Calculated properties

Crystal & Space group & System & Theory & Remark & Result & lab value \\
\hline
In2GaAlN4 & Ama2 & - & LAK & - & theoretical band gap 1.4 eV & - \\
CdCuAl4O8 (cadmium copper aluminum oxide) & F-43m & - & PBE & - & D_calc 4.722 g/cm^3; mean distance to the closest neighbouring atom 1.956 Å; length of lattice vector a 8.337 Å; mean bond length between the Cu site and its 4 nearest neighbours 2.027 Å & - \\
wurtzite AlAs & P63mc & - & LDA & - & elastic constant C33 154.8 GPa; elastic constant C44 33.94 GPa; νH 0.265; empirically estimated Vickers hardness 6.273 GPa; polycrystalline P-wave velocity 5.853 km s⁻¹; transverse wave speed cT in a polycrystalline solid 3.310 km s⁻¹ & AlAs (F-43m): Poisson's ratio = 0.27, Knoop hardness = 490 kgf/mm², longitudinal speed of sound = 5.7 km/s (approximate, derived from GaAs/AlAs superlattice line frequencies with elastic model, along growth axis, Raman folded acoustic phonons) \\
γ-Si3N4 & Fd-3m & - & PBE+D4 & - & theoretical band gap 3.4 eV & band gap = 5.05 eV (γ, spinel, direct) \\
MgAl2S2Se2 & I41md & (001) plane strained biaxially by +2.4% & PBEsol & - & strain-induced change in total energy 5.038 meV atom⁻¹; mean biaxial stress (tension positive) 1.658 GPa & - \\
Pt3TeSe5 & P3m1 & - & r2SCAN+rVV10 & doubtful: it relaxed to a cell whose proportions differ from the given one's by over 8% & DOS near EF (about ±0.2 eV) 0.198 states/eV per atom & - \\
Au6GaAlH12 & R-3m & - & SevenNet-l3i5 (machine-learned potential) & - & volume per atom 12 Å³/atom & - \\
InGaPSb & P3m1 & (0001) plane strained biaxially by -1.6% & PBE & - & theoretical band gap 0.0 eV & - \\
intermetallic CoCu & P-6m2 & - & r2SCAN & - & DOS near EF (about ±0.2 eV) 0.537 states/eV per atom; mean carrier speed at the Fermi energy 5.236 10⁵ m/s; spin polarization P close to the Fermi level -46.82 %; largest local spin magnetic moment μ_spin 1.840 μB & - \\
Cu2SnS3 (copper tin sulfide) & Cm & ordered Cm structure & PBE & - & DOS near EF (about ±0.4 eV) 0.408 states/eV per atom; relative energy E_rel (reference: Cc ordering) 57.08 meV atom⁻¹ & - \\
Hf2TiS3Se3 & - & two-dimensional crystal & SCAN & - & VBM depth below vacuum 5.9 eV & - \\
In3GaO6 (indium gallium oxide) & R3 & (0001) plane strained biaxially by -1.5% & HSE06@PBE & - & theoretical band gap 3.1 eV & - \\